DFT results

formula & symmetry & method & a-axis lattice constant [Å] & b-axis lattice constant [Å] & length of lattice vector c [Å] & mass per unit volume [g/cc] & average nearest-neighbor distance [Å] & mean bond length at the Al site for 4-fold coordination [Å] \\
\hline
Mg2Al2Te2Se3 & C2/m & rev-vdW-DF2 & 6.918 & 4.017 & 16.68 & 4.262 & 2.612 & 2.528 \\